## HfZrO4 (space group P21), As on O's site, an ordered alloy, on the 2a site with 2 Zr + 1 Hf + 1 O neighbours at a mean 2.21 Å
r²SCAN results
Bader charge of the As atom in charge state +7: 2.86 e
Bader charge of the As atom in charge state +5: 1.71 e
Bader charge of the As atom in charge state +3: 0.56 e
Bader charge of the As atom in charge state +1: -0.33 e
Bader charge of the As atom in charge state 0: -0.83 e
Bader charge of the As atom in charge state -1: -1.22 e

## Pb2ZrTiO6 (PZT 50/50) (space group R3m, no. 160), As(i)
r²SCAN results
Bader charge of the As atom in charge state +5: 2.24 e
Bader charge of the As atom in charge state +3: 1.43 e
Bader charge of the As atom in charge state +2: 1.13 e
Bader charge of the As atom in charge state +1: 0.81 e
Bader charge of the As atom in charge state -1: -0.09 e

## YAl3N4 (space group Cm), As on Y's site, an ordered alloy
r²SCAN results
remark: this charge state isn't settled
Bader charge of the As atom in charge state +2: 2.20 e
Bader charge of the As atom in charge state 0: 1.28 e

## CaF2 (calcium fluoride) (space group Fm-3m, no. 225), As(i)
r²SCAN results
remark: this charge state isn't settled
Bader charge of the As atom in charge state +4: 2.53 e
Bader charge of the As atom in charge state +3: 2.09 e
Bader charge of the As atom in charge state +2: 1.42 e
Bader charge of the As atom in charge state +1: 0.74 e
Bader charge of the As atom in charge state 0: 0.09 e
Bader charge of the As atom in charge state -1: -0.58 e